HSE06 gives C13H9N3O6S2 (P-1, No. 2) a calculated E_gap of 2.4 eV.

r2SCAN gives V5Re4 (I4/mmm) a calculated E_gap of 0.0 eV.

HSE06 gives C36H38N4O2 (C2) a calculated E_gap of 3.4 eV.

HSE06 gives BaFeNpO5 (C2/c, No. 15) a calculated E_gap of 1.4 eV.

HSE06 gives ordered LaAs0.8P0.2 (Immm, No. 71) a calculated E_gap of 0.0 eV.

r2SCAN gives Ca2AgSn (P4/mmm, No. 123) a calculated E_gap of 0.0 eV.

r2SCAN gives Tm2Mo2C3 (C2/m, No. 12) (remark: 4f levels left out) a calculated E_gap of 0.0 eV.

r2SCAN predicts that Tl2EuP4O12 (I-4, No. 82) has a calculated E_gap of 0.2 eV.

HSE06 predicts that LiSrBr3 (C2/c) has a calculated E_gap of 5.6 eV.

HSE06 gives RhPd6Cu (P4/mmm, No. 123) a calculated E_gap of 0.0 eV.

r²SCAN+rVV10 gives Fr2TaOCl5 (I4mm, No. 107) a calculated E_gap of 3.1 eV.

r²SCAN+rVV10 predicts that Na3La2PuSe6 (C2/m, No. 12) has a calculated E_gap of 1.0 eV.

r2SCAN predicts that Ca3Ag3Sb2As (P-62m, No. 189) has a calculated E_gap of 0.0 eV.

HSE06 gives Li4OsO5 (I4/m) a calculated E_gap of 1.7 eV.

HSE06 gives C16H16CaO5S (Cmc2_1, No. 36) a calculated E_gap of 5.0 eV.

HSE06 predicts that BaMnSbF (P4/nmm) has a calculated E_gap of 1.6 eV.

r2SCAN predicts that ordered Ba0.25Ca0.75Zn (P4/mmm, No. 123) has a calculated E_gap of 0.0 eV.

r²SCAN+U+rVV10 gives RbSrCo2Br8 (P-1, No. 2) a calculated E_gap of 0.3 eV.

HSE06 gives C8H20F6N4O6PRh2 (P-1, No. 2) a calculated E_gap of 1.7 eV.

r²SCAN+U predicts that K3CeU2O9 (P3m1, No. 156) has a calculated E_gap of 1.4 eV.

HSE06 predicts that C8H6AgF6N4P (Fdd2, No. 43) has a calculated E_gap of 3.7 eV.

r2SCAN predicts that TiNbVSn (F-43m, No. 216) has a calculated E_gap of 0.0 eV.

HSE06 predicts that Ba8Ga10O5(BO3)12 (P-1, No. 2) has a calculated E_gap of 5.5 eV.

HSE06 predicts that NaLiCd2F6 (R3) has a calculated E_gap of 5.8 eV.